DFT results

With HSE06 ΔSCF on r2SCAN+rVV10 geometries, we obtain for an O atom (bonded to C, and to Hf of the surface) of intact adsorbed HCOOH on clean (-111) face of HfO₂ in the monoclinic phase (at a coverage of 0.76/nm²) (remark: not checked against measurements; at best metastable, as a reacted form is lower) an E_B(O 1s) − E_B(O 1s, O bonded to C in HCOOH gas) of -2.55 eV.
Calculations on an O atom (neighbours Ga at 1.89 Å (which has 5 O), Zn at 1.97 Å (4 O), Zn at 2.08 Å (5 O), In at 2.18 Å (5 O)) in amorphous In-Ga-Zn-O (In:Ga:Zn = 1:1:2) (quenched structure 4, no defects) with r2SCAN ΔSCF (remark: not checked against measurements; a learned potential made the glass) yield an O 1s core-level shift (CLS) from the mean O binding energy in the pristine film of -0.59 eV.
With PBEsol ΔSCF on r2SCAN geometries, we obtain for an O atom (bonded to 3 Hf at 2.04 to 2.12 Å; 2.8 Å from the defect's centre; 4.5 Å into the monoclinic HfO2(010) from the electrode's outer plane) at Cl on O's site (2.1 Å into the monoclinic HfO2(010) from the electrode's outer plane) in a stack of sandwich of m-phase HfO₂(010) between tungsten (110) slabs (oxygen content raised by 5.6 atoms per nm²) (remark: atoms' shifts narrowly missed their lab check; one small model of the interface; includes a wider rearrangement of the stack; atoms move off their sites; the shift's zero is unsure by a few tenths of an eV) an O 1s binding energy shift referenced to the average in defect-free monoclinic HfO₂(010) at 3–5.5 Å from the metal of -0.08 eV, an O 1s ΔBE, initial-state part (ref. mean line 3–5.5 Å from the metal in defect-free m-HfO₂(010)) of -0.09 eV and a final-state binding-energy shift ΔE_final of O 1s w.r.t. the site average in pristine m-HfO₂(010) at a distance of 3 to 5.5 Å from the metal of 0.01 eV.
Calculations on an O atom (neighbours Zn at 2.09 Å (which has 5 O), Ga at 2.11 Å (5 O), In at 2.14 Å (5 O), In at 2.18 Å (5 O)) in am-InGaZnO₄ (quenched structure 2, no defects) with LAK ΔSCF on r2SCAN geometries (remark: not checked against measurements; a learned potential made the glass) yield an O 1s core-level shift (CLS) from the mean O binding energy in the pristine film of -0.34 eV.
Calculations on an O atom (bonded to 2 Hf at 2.05 to 2.12 Å and 2 Ta at 2.27 to 2.49 Å; 1.8 Å into the monoclinic HfO2(001) from the electrode's outer plane) in a stack of TaN(001)/m-HfO₂(001)/TaN(001) MIM structure with r2SCAN ΔSCF (remark: atoms' shifts narrowly missed their lab check; one small model of the interface; the stack has a lower, rebuilt form; the shift's zero is unsure by a few tenths of an eV) yield an O 1s XPS chemical shift referenced to the average binding energy of sites 3 to 5.5 Å from the metal in monoclinic HfO₂(001) of -0.24 eV.
With r2SCAN ΔSCF on r2SCAN+rVV10 geometries, we obtain for an O atom (bonded to C and Hf; one of 2 alike) of intact adsorbed Hf(OMe)4 on dehydrated a-SiO₂ (strained, exposed Si sites, 1.4 free OH nm⁻²) (at a coverage of 0.69/nm²) (remark: not checked against measurements; one small patch, and a learned potential made the glass; the surface is metastable, as it has a lower form; at best metastable, as a reacted form is lower) an O 1s binding energy shift relative to O bonded to C and Hf in gas-phase Hf(OMe)4 of 1.05 eV, an initial-state part of the O 1s shift (relative to O bonded to C and Hf in gaseous Hf(OMe)4) of 1.74 eV and a final-state (screening) part of the O 1s shift (relative to O bonded to C and Hf in gaseous Hf(OMe)4) of -0.69 eV.
With r2SCAN ΔSCF, we obtain for an O atom (neighbours In at 2.06 Å (which has 4 O), In at 2.07 Å (5 O), In at 2.17 Å (5 O); 2.08 Å from the defect) at an O vacancy (charge +2; the missing O was bonded to 2 In and 1 Ga; nearest metals In at 2.3 Å, In at 2.4 Å, Ga at 2.6 Å, Zn at 3.4 Å and Ga at 3.5 Å) in amorphous In-Ga-Zn-O (In:Ga:Zn = 3:1:2) (remark: not checked against measurements; a learned potential made the glass; without the cell's charged background, about 0.2 eV higher per unit of positive charge) an O 1s core-level shift (CLS) from the mean O binding energy in the pristine film of 0.12 eV.
With PBEsol ΔSCF on r2SCAN geometries, we obtain for an oxygen–titanium divacancy (V_O–V_Ti) in anatase titanium dioxide (charge -2, atom: O with 2 Ti at 1.79 to 1.80 Å, 2.4 Å from the defect) (remark: such values missed their lab check; HSE06 may give another structure) an E_B(O 1s) − E_B(O 1s, perfect crystal) of -0.69 eV.
Calculations on an O atom (bonded to 2 Hf at 1.98 to 2.00 Å and 1 La at 2.21 Å; bonded to the added La; 2.4 Å into the monoclinic HfO2(010) from the electrode's outer plane) at La on Ti's site (0.5 Å outside the electrode's outer plane) in a stack of O-enriched TiN(001)/monoclinic HfO₂(010)/TiN(001) heterostructure (O excess of 3.7 nm⁻²) with r2SCAN ΔSCF (remark: atoms' shifts narrowly missed their lab check; one small model of the interface) yield a ΔBE (O 1s, same atom, with defect minus without) of 0.02 eV.
With r2SCAN ΔSCF on HSE06 geometries, we obtain for an O atom (bonded to 2 Al at 1.70 to 1.77 Å with an angle of 133°; 2.2 Å from the defect's centre; 2.2 Å into the amorphous Al2O3 from the interface) at an O vacancy (charge 0; 0.4 Å into the amorphous Al2O3 from the interface) in a stack of a-Al₂O₃ on a-InGaZnO₄ (remark: atoms' shifts narrowly missed their lab check; one small model of the interface; includes a wider rearrangement of the stack; not converged with the cell's size) a ΔBE (O 1s, same atom, with defect minus without) of -0.81 eV.
Calculations on Se replacing O in bixbyite indium(III) oxide [Ia-3] (charge 0, atom: O with 4 In at 2.14 to 2.28 Å, 2.8 Å from the defect) with r2SCAN ΔSCF (remark: such values missed their lab check) yield an E_B(O 1s) − E_B(O 1s, perfect crystal) of -0.32 eV, an initial-state term of ΔE_B(O 1s) (defective minus perfect crystal) of -0.22 eV and a ΔE_B(O 1s) due to final-state effects (vs. the pristine host) of -0.10 eV.
With PBEsol ΔSCF on r2SCAN geometries, we obtain for the Zn-H pair (Zn_Ga–Hᵢ) in monoclinic gallium(III) oxide (charge 0, on the Ga site with 4 O at 1.84 to 1.87 Å, atom: O with 2 Ga at 1.81 to 1.88 Å and 1 Zn at 1.91 Å, 1.9 Å from the defect) (remark: such values missed their lab check) an O 1s XPS chemical shift vs. the equivalent site in the defect-free crystal of -0.64 eV and an O 1s XPS chemical shift vs. the mean of all oxygen sites in the defect-free crystal of -0.53 eV.
Calculations on an O atom (bonded to 2 Hf at 2.00 to 2.03 Å and 1 Ti at 2.00 Å; 2.8 Å from the defect's centre; 2.0 Å into the amorphous HfO2 from the electrode's outer plane) at an O vacancy (1.8 Å into the amorphous HfO2 from the electrode's outer plane) in a stack of amorphous HfO2 between Ti3AlC(001) electrodes with LAK ΔSCF on r2SCAN geometries (remark: atoms' shifts narrowly missed their lab check; one small model of the interface; the stack's own moments are left out) yield a ΔBE (O 1s, same atom, with defect minus without) of -0.03 eV.
With r2SCAN ΔSCF, we obtain for an O atom (neighbours Ga at 1.97 Å (which has 4 O), Ga at 1.99 Å (4 O), Zn at 2.11 Å (4 O), In at 2.30 Å (6 O); 2.21 Å from the defect) at an O vacancy (charge +2; the missing O was bonded to 1 In, 1 Ga and 1 Zn; nearest metals Ga at 2.1 Å, Zn at 2.1 Å, In at 2.3 Å, In at 3.7 Å and In at 3.8 Å) in amorphous In-Ga-Zn-O (In:Ga:Zn = 2:1:1) (remark: not checked against measurements; a learned potential made the glass; without the cell's charged background, about 0.2 eV higher per unit of positive charge) an O 1s core-level shift (CLS) from the mean O binding energy in the pristine film of 1.11 eV.
With HSE06 ΔSCF, we obtain for an O atom (bonded to 3 In at 2.08 to 2.29 Å; 2.6 Å from the defect's centre; 4.2 Å into the amorphous InGaZnO4 from the interface) at an O vacancy (charge 0; 5.2 Å into the amorphous InGaZnO4 from the interface) in a stack of a-HfO₂ on a-InGaZnO₄ (remark: atoms' shifts narrowly missed their lab check; one small model of the interface) a ΔBE (O 1s, same atom, with defect minus without) of -0.12 eV.
With PBEsol ΔSCF on HSE06 geometries, we obtain for an O atom (bonded to 2 Hf at 2.11 to 2.23 Å and 2 Zr at 2.13 to 2.22 Å; 2.4 Å from the defect's centre; 5.0 Å into the orthorhombic Hf0.5Zr0.5O2 from the interface) at an O vacancy (charge -2; 5.7 Å into the orthorhombic Hf0.5Zr0.5O2 from the interface) in a stack of (100)-oriented orthorhombic Hf₀.₅Zr₀.₅O₂ on amorphous SiO₂ (remark: atoms' shifts narrowly missed their lab check; one small model of the interface; the alloy is an ordered stand-in) a core-level O 1s binding-energy shift (relative to the mean line inside the orthorhombic Hf0.5Zr0.5O2 without the defect) of -0.09 eV, an initial-state part of the O 1s shift (relative to the mean line inside the orthorhombic Hf0.5Zr0.5O2 without the defect) of -0.05 eV and a screening part of the O 1s XPS chemical shift, measured from the mean line position within the orthorhombic Hf₀.₅Zr₀.₅O₂ with the defect absent of -0.04 eV.
With LAK ΔSCF on r2SCAN geometries, we obtain for an O atom (neighbours Ga at 1.93 Å (which has 4 O), Zn at 1.97 Å (4 O), In at 2.24 Å (5 O), In at 2.25 Å (4 O); 2.79 Å from the defect) at an O vacancy (charge 0; the missing O was bonded to 1 In and 2 Ga; nearest metals In at 1.1 Å, Ga at 1.5 Å, Ga at 3.2 Å, Ga at 3.3 Å and Ga at 3.4 Å) in amorphous In-Ga-Zn oxide (In:Ga:Zn = 1:4:1) (remark: not checked against measurements; a learned potential made the glass; includes a lasting rearrangement of the glass) an O 1s core-level shift (CLS) from the mean O binding energy in the pristine film of 0.18 eV.
Calculations on an O atom (bonded to 3 Al at 1.79 to 1.82 Å; 2.4 Å from the defect's centre; 5.0 Å into the amorphous Al2O3 from the interface) at an O vacancy (charge +2; 4.2 Å into the amorphous Al2O3 from the interface) in a stack of a-Al₂O₃ on a-In₃GaZn₂O₈ with HSE06 ΔSCF (remark: atoms' shifts narrowly missed their lab check; one small model of the interface; includes a wider rearrangement of the stack; includes this model's interface dipole) yield an O 1s XPS peak shift toward higher binding energy from the average position inside the amorphous In₃GaZn₂O₈ before the defect is introduced of 1.97 eV.
With r2SCAN ΔSCF on HSE06 geometries, we obtain for an O atom (bonded to 2 Si at 1.62 to 1.66 Å with an angle of 156°; 2.5 Å from the defect's centre; 0.3 Å into the amorphous SiO2 from the interface) at an O vacancy (charge 0; 0.5 Å into the amorphous SiO2 from the interface) in a stack of SiO2 on Si(001) (remark: atoms' shifts narrowly missed their lab check; one small model of the interface) an O 1s XPS peak shift toward higher binding energy from the average position inside the amorphous SiO₂ before the defect is introduced of -1.25 eV.
With HSE06 ΔSCF, we obtain for an O atom (bonded to 2 Hf at 1.91 to 1.92 Å with an angle of 146°; 2.7 Å into the amorphous HfO2 from the interface) in a stack of amorphous HfO2 on amorphous SiO2 (model 2) (remark: atoms' shifts narrowly missed their lab check; one small model of the interface) a ΔBE(O 1s) vs. the amorphous HfO₂ interior mean of -0.40 eV.
Calculations on an O atom (neighbours Ga at 1.83 Å (which has 3 O), Ga at 1.90 Å (4 O), Zn at 2.04 Å (4 O); 2.46 Å from the defect) at an O vacancy holding two H (charge 0; as two H on metals; the missing O was bonded to 1 In, 2 Ga and 1 Zn; nearest metals Ga at 1.8 Å, Ga at 2.1 Å, In at 2.1 Å, Zn at 2.6 Å and Zn at 3.6 Å) in amorphous In-Ga-Zn-O (In:Ga:Zn = 1:2:1) with LAK ΔSCF on r2SCAN geometries (remark: not checked against measurements; a learned potential made the glass) yield an O 1s core-level shift (CLS) from the mean O binding energy in the pristine film of -0.45 eV.
With PBEsol ΔSCF on HSE06 geometries, we obtain for an O atom (bonded to 2 Al at 1.78 to 1.90 Å and 1 In at 2.05 Å; 4.7 Å from the defect's centre; 1.4 Å into the amorphous Al2O3 from the interface) at an O vacancy (charge 0; 4.5 Å into the amorphous Al2O3 from the interface) in a stack of Al₂O₃/cation-terminated In₀.₅Ga₀.₅As(001) (remark: atoms' shifts narrowly missed their lab check; one small model of the interface; the alloy is an ordered stand-in) a ΔBE (O 1s, same atom, with defect minus without) of -0.02 eV, an initial-state contribution to the O 1s core-level shift relative to the same atom without the defect of 0.00 eV and an O 1s ΔBE, final-state part (with defect minus without, same atom) of -0.02 eV.
Calculations on an O atom (neighbours Ga at 1.82 Å (which has 4 O), Ga at 1.91 Å (6 O), Zn at 2.00 Å (5 O)) in amorphous In-Ga-Zn-O (In:Ga:Zn = 1:3:2) (quenched structure 1, no defects) with LAK ΔSCF on r2SCAN geometries (remark: not checked against measurements; a learned potential made the glass) yield an O 1s core-level shift (CLS) from the mean O binding energy in the pristine film of -0.18 eV.
Calculations on an O atom (bonded to H and C, and to Mo of the surface; donating an H bond to O) of intact adsorbed acetylacetone (enol) on uncovered (110) face of molybdenum (at a coverage of 0.89/nm²) with r2SCAN ΔSCF on r2SCAN+rVV10 geometries (remark: not checked against measurements) yield a core-level O 1s binding-energy shift (relative to O bonded to H and C in gaseous Hacac, after adding the adsorbate-free surface's work function) of -1.30 eV, an initial-state part of the O 1s shift (relative to O bonded to H and C in gaseous Hacac, after adding the adsorbate-free surface's work function) of 1.50 eV and a final-state (screening) part of the O 1s shift (relative to O bonded to H and C in gaseous Hacac, after adding the adsorbate-free surface's work function) of -2.80 eV.